Computed values

[r2SCAN] OsNiO4 (#65) (remark: with most of the surface rearranged): elongation of the equilibrium crystal shape = 1.3, flatness of the equilibrium crystal habit = 1.21, surface area fraction of the dominant form on the equilibrium crystal shape = 51 %, weighted surface energy of the Wulff shape = 0.91 J/m^2, 5 nm particle formation energy = -1.089 eV per atom, ECS sphericity = 0.88
[r2SCAN] TlHfF5 (P21/c): elongation of the equilibrium crystal shape = 1.01, flatness of the equilibrium crystal habit = 1.482, surface area fraction of the dominant form on the equilibrium crystal shape = 38 %, weighted surface energy of the Wulff shape = 0.28 J/m^2, 5 nm particle formation energy = -3.482 eV per atom, ECS sphericity = 0.89
[r2SCAN+rVV10] NiScSi (#62): elongation of the equilibrium crystal shape = 1.15, flatness of the equilibrium crystal habit = 1.08, surface area fraction of the dominant form on the equilibrium crystal shape = 35 %, weighted surface energy of the Wulff shape = 1.96 J/m^2, 5 nm particle formation energy = -0.689 eV per atom, ECS sphericity = 0.93
[r2SCAN] Ga2SnTe (I-42d): elongation of the equilibrium crystal shape = 1.04, flatness of the equilibrium crystal habit = 1, surface area fraction of the dominant form on the equilibrium crystal shape = 38.2 %, weighted surface energy of the Wulff shape = 0.52 J/m^2, ECS sphericity = 0.96
[r2SCAN+rVV10] Nb2Se3 (P21/m): elongation of the equilibrium crystal shape = 1.04, flatness of the equilibrium crystal habit = 2.25, surface area fraction of the dominant form on the equilibrium crystal shape = 53 %, weighted surface energy of the Wulff shape = 0.58 J/m^2, 5 nm particle formation energy = -0.903 eV per atom, ECS sphericity = 0.77
[r2SCAN] bilayer Ruddlesden-Popper Mo2Sr3O7: elongation of the equilibrium crystal shape = 1, flatness of the equilibrium crystal habit = 1.3, surface area fraction of the dominant form on the equilibrium crystal shape = 38 %, weighted surface energy of the Wulff shape = 1.101 J/m^2, 5 nm particle formation energy = -2.576 eV per atom, ECS sphericity = 0.89
[r2SCAN+D4] SbS (#164): elongation of the equilibrium crystal shape = 1, flatness of the equilibrium crystal habit = 2.6
[r2SCAN] Ti3N2 (#167): elongation of the equilibrium crystal shape = 1.11, flatness of the equilibrium crystal habit = 1, weighted surface energy of the Wulff shape = 2.312 J/m^2, 5 nm particle formation energy = -1.417 eV per atom, ECS sphericity = 0.94
[r2SCAN] Pb3P2O8 (#15): elongation of the equilibrium crystal shape = 1, flatness of the equilibrium crystal habit = 1.46, surface area fraction of the dominant form on the equilibrium crystal shape = 35 %, weighted surface energy of the Wulff shape = 0.36 J/m^2, 5 nm particle formation energy = -2.021 eV per atom, ECS sphericity = 0.892
[r2SCAN] Re4PaY (#164): elongation of the equilibrium crystal shape = 1, flatness of the equilibrium crystal habit = 1.014, surface area fraction of the dominant form on the equilibrium crystal shape = 19 %, weighted surface energy of the Wulff shape = 2.39 J/m^2, 5 nm particle formation energy = 0.144 eV per atom, ECS sphericity = 0.97
[r2SCAN+rVV10] BaGe4O9 (#150): elongation of the equilibrium crystal shape = 1, flatness of the equilibrium crystal habit = 1.47, surface area fraction of the dominant form on the equilibrium crystal shape = 87 %, weighted surface energy of the Wulff shape = 1.12 J/m^2, 5 nm particle formation energy = -2.029 eV per atom, ECS sphericity = 0.88
[r2SCAN+rVV10] AlCd2AgS4 (#121): elongation of the equilibrium crystal shape = 1.06, flatness of the equilibrium crystal habit = 1, surface area fraction of the dominant form on the equilibrium crystal shape = 44 %, weighted surface energy of the Wulff shape = 0.651 J/m^2, 5 nm particle formation energy = -0.730 eV per atom, ECS sphericity = 0.94
[r2SCAN+rVV10] CuAsTe (Pnma): elongation of the equilibrium crystal shape = 1.02, flatness of the equilibrium crystal habit = 1.03, weighted surface energy of the Wulff shape = 0.53 J/m^2, 5 nm particle formation energy = 0.055 eV per atom, ECS sphericity = 0.94
[r2SCAN] BaPr2NiO5 (Immm): elongation of the equilibrium crystal shape = 1.152, flatness of the equilibrium crystal habit = 1.17, surface area fraction of the dominant form on the equilibrium crystal shape = 26 %, weighted surface energy of the Wulff shape = 0.96 J/m^2, 5 nm particle formation energy = -2.764 eV per atom, ECS sphericity = 0.92
[r2SCAN+rVV10] YNaTe4 (#125) (remark: with most of the surface rearranged): elongation of the equilibrium crystal shape = 1, flatness of the equilibrium crystal habit = 1.31, surface area fraction of the dominant form on the equilibrium crystal shape = 33 %, weighted surface energy of the Wulff shape = 0.47 J/m^2, 5 nm particle formation energy = -0.911 eV per atom, ECS sphericity = 0.94
[r2SCAN+rVV10] HgLi2GeSe4 (#121) (remark: with most of the surface rearranged): elongation of the equilibrium crystal shape = 1.01, flatness of the equilibrium crystal habit = 1, surface area fraction of the dominant form on the equilibrium crystal shape = 62 %, weighted surface energy of the Wulff shape = 0.47 J/m^2, 5 nm particle formation energy = -0.653 eV per atom, ECS sphericity = 0.93
[r2SCAN] RuLaSi3 (#107): elongation of the equilibrium crystal shape = 1.17, flatness of the equilibrium crystal habit = 1, surface area fraction of the dominant form on the equilibrium crystal shape = 41 %, weighted surface energy of the Wulff shape = 1.41 J/m^2, 5 nm particle formation energy = -0.529 eV per atom, ECS sphericity = 0.95
[r2SCAN] VFe14Al (Cmmm): elongation of the equilibrium crystal shape = 1.02, flatness of the equilibrium crystal habit = 1.01, weighted surface energy of the Wulff shape = 2.519 J/m^2, 5 nm particle formation energy = 0.156 eV per atom, ECS sphericity = 0.97
[r2SCAN] NaLiBeF4 (Pnma): elongation of the equilibrium crystal shape = 1.09, flatness of the equilibrium crystal habit = 1.11, surface area fraction of the dominant form on the equilibrium crystal shape = 39 %, weighted surface energy of the Wulff shape = 0.49 J/m^2, 5 nm particle formation energy = -3.251 eV per atom, ECS sphericity = 0.919
[r2SCAN] ordered Hf0.875Zr0.125O2 (#119): elongation of the equilibrium crystal shape = 1, flatness of the equilibrium crystal habit = 1.15, surface area fraction of the dominant form on the equilibrium crystal shape = 72 %, weighted surface energy of the Wulff shape = 1.423 J/m^2, 5 nm particle formation energy = -3.619 eV per atom, ECS sphericity = 0.91
[r2SCAN+rVV10] Y5As2Se (Pnma): elongation of the equilibrium crystal shape = 1.07, flatness of the equilibrium crystal habit = 1.1, surface area fraction of the dominant form on the equilibrium crystal shape = 37 %, weighted surface energy of the Wulff shape = 1.069 J/m^2, 5 nm particle formation energy = -1.114 eV per atom, ECS sphericity = 0.94
[r2SCAN] Sc4SeS2 (#166): elongation of the equilibrium crystal shape = 1.13, flatness of the equilibrium crystal habit = 1, surface area fraction of the dominant form on the equilibrium crystal shape = 97 %, weighted surface energy of the Wulff shape = 0.72 J/m^2, 5 nm particle formation energy = -1.594 eV per atom, ECS sphericity = 0.81
[r2SCAN] NbLi2O3 (#71): elongation of the equilibrium crystal shape = 1.22, flatness of the equilibrium crystal habit = 1.09, surface area fraction of the dominant form on the equilibrium crystal shape = 40 %, weighted surface energy of the Wulff shape = 0.958 J/m^2, 5 nm particle formation energy = -2.463 eV per atom, ECS sphericity = 0.87
[r2SCAN] orthorhombic W3Y2O12 (#60) (remark: with most of the surface rearranged): elongation of the equilibrium crystal shape = 1.06, flatness of the equilibrium crystal habit = 1.29, weighted surface energy of the Wulff shape = 0.52 J/m^2, 5 nm particle formation energy = -2.754 eV per atom
[r2SCAN] wolframite-type NbScO4: elongation of the equilibrium crystal shape = 1.223, flatness of the equilibrium crystal habit = 1.2, surface area fraction of the dominant form on the equilibrium crystal shape = 23 %, weighted surface energy of the Wulff shape = 1.16 J/m^2, 5 nm particle formation energy = -3.252 eV per atom, ECS sphericity = 0.93
[r2SCAN] AlScCO (#166): elongation of the equilibrium crystal shape = 1.2, flatness of the equilibrium crystal habit = 1, surface area fraction of the dominant form on the equilibrium crystal shape = 44 %, weighted surface energy of the Wulff shape = 1.734 J/m^2, 5 nm particle formation energy = -1.748 eV per atom, ECS sphericity = 0.90
[r2SCAN] Ta5Ga2C3 (R-3m): elongation of the equilibrium crystal shape = 1.25, flatness of the equilibrium crystal habit = 1, surface area fraction of the dominant form on the equilibrium crystal shape = 47.8 %, weighted surface energy of the Wulff shape = 2.30 J/m^2, 5 nm particle formation energy = -0.360 eV per atom, ECS sphericity = 0.92
[r2SCAN+rVV10] Zn4Pt4La3 (#71): elongation of the equilibrium crystal shape = 1.03, flatness of the equilibrium crystal habit = 1.108, surface area fraction of the dominant form on the equilibrium crystal shape = 28 %, weighted surface energy of the Wulff shape = 1.29 J/m^2, 5 nm particle formation energy = -0.736 eV per atom, ECS sphericity = 0.96
[r2SCAN] SrNiSn3 (I4mm): elongation of the equilibrium crystal shape = 1.17, flatness of the equilibrium crystal habit = 1, surface area fraction of the dominant form on the equilibrium crystal shape = 47 %, weighted surface energy of the Wulff shape = 0.67 J/m^2, 5 nm particle formation energy = -0.308 eV per atom, ECS sphericity = 0.94
[r2SCAN+rVV10] W2TaB4 (#71): elongation of the equilibrium crystal shape = 1.07, flatness of the equilibrium crystal habit = 1.06, weighted surface energy of the Wulff shape = 2.59 J/m^2, 5 nm particle formation energy = -0.313 eV per atom, ECS sphericity = 0.90
[r2SCAN] Zr3HfN (#31): elongation of the equilibrium crystal shape = 1.05, flatness of the equilibrium crystal habit = 1.06, surface area fraction of the dominant form on the equilibrium crystal shape = 35 %, weighted surface energy of the Wulff shape = 1.967 J/m^2, 5 nm particle formation energy = -0.529 eV per atom, ECS sphericity = 0.96
[r2SCAN] hexagonal SnFe: elongation of the equilibrium crystal shape = 1.05, flatness of the equilibrium crystal habit = 1, surface area fraction of the dominant form on the equilibrium crystal shape = 43 %, weighted surface energy of the Wulff shape = 1.07 J/m^2, 5 nm particle formation energy = 0.226 eV per atom, ECS sphericity = 0.93